## Pd6PtAg5 (Immm)
DFT-r2SCAN results
average Bader volume of Pd: 16.0 Å3
average Bader volume of Pt: 17.7 Å3
average Bader volume of Ag: 15.3 Å3

## SmGaSb$_{2}$ (C222$_{1}$, #20)
r2SCAN+rVV10 results
principal component of the electric field gradient at the gallium site: -6.61 ×10²¹ V/m²
asymmetry parameter of the electric field gradient at Ga: 0.23
magnitude of C$_{Q}$(Ga): 27.3 MHz
highest pure quadrupole resonance frequency of gallium: 13.8 MHz

## BaSrPd$_{4}$Sn$_{2}$ (P-6m2, #187)
DFT-r2SCAN results
average Bader volume of Ba: 29.0 Å3
average Bader volume of Sr: 20.4 Å3
average Bader volume of Pd: 24.3 Å3
average Bader volume of Sn: 26.7 Å3

## Rh2FeSi (I4/mmm)
DFT-r2SCAN results
bulk modulus K: 239 GPa